ZrTi2Al5 (I4/mmm)
functional: vdW-DF-C09
density of states within about 0.4 eV of the Fermi energy: 0.523 states/eV per atom

Zr2Pd9Ga (No. 123)
functional: optB88-vdW
density of states within about 0.4 eV of the Fermi energy: 0.334 states/eV per atom

CrRu2Co (No. 123), neutral Ru-on-Co antisite defect (RuCo), calculated in a cell of 32 atoms
functional: PBEsol
density of states within about 0.4 eV of the Fermi energy: 1.124 states/eV per atom
spin polarization ratio near the Fermi energy: 7.91 %
highest spin moment of any atom: 0.334 Bohr magnetons

Hf2Ge (No. 140), Ir on the Hf site (IrHf), substituted fraction x = 1/16
functional: r2SCAN+rVV10
density of states within about 0.4 eV of the Fermi energy: 0.464 states/eV per atom